r²SCAN+rVV10 predicts that Ca:HfO2 in the antipolar Pbca phase, 3.12 cation% Ca, with compensating V_O on 1.56% of O sites (clamped to the polar phase's (001) plane at 0% biaxial strain, in its own lowest orientation, one quasi-random Hf31CaO63 cell) has an average AIM (Bader) charge of Ca of 1.58 e, an average AIM (Bader) charge of Hf of 2.73 e and an average AIM (Bader) charge of O of -1.37 e. r²SCAN+rVV10 predicts that polar orthorhombic (Pca21) ZrO2 with Ca on 3.12% of the cation sites and compensating vacancies on 1.56% of the O sites ((111) film at -1% biaxial strain, one quasi-random Zr31CaO63 cell) has an average AIM (Bader) charge of Ca of 1.58 e, an average AIM (Bader) charge of Zr of 2.68 e and an average AIM (Bader) charge of O of -1.35 e.